Calculated properties

HSE06 run on PmAlO₃ (I4/mcm, tetragonal) (remark: 4f levels left out) finished: calculated minimum vertical gap between the valence and conduction bands = 4.87 eV
r2SCAN0 run on Ca₂BN₂H (I4/mmm, tetragonal) finished: calculated band gap = 4.33 eV